Calculated properties

The recoil ejection of F from the surface of Cl-terminated Si(100)-(2×1) (initially one Cl per dimer atom) with 5.1 Cl atoms per nm² replaced by F (outward normal impulse on the fluorine atom, bound to 1 surface silicon atom and recessed 0.42 Å from the highest atom, 1.18 nm² simulation cell at 0 K) was studied in DFT-r2SCAN (remark: this method missed its lab check on differences between elements' cohesive energies), where its energy required to fully detach neutral F without re-optimisation of any atomic positions equals 5.72 eV.